{"compound": "isolated Mn atom on TiN(111) capped with a complete layer of O on the lattice sites of the next N layer", "method": "r²SCAN+rVV10", "remark": "an idealized termination", "d_min(adatom–O) at the lowest-energy adsorption site [Å]": 2.01, "adatom z coordinate at its ground-state site, with the clean surface's topmost atom at z = 0 [Å]": 1.26, "QTAIM (Bader) charge at the minimum-energy site [e]": 1.36, "unsigned Hirshfeld spin moment of the adatom in its ground-state adsorption site [Bohr magnetons]": 4.61}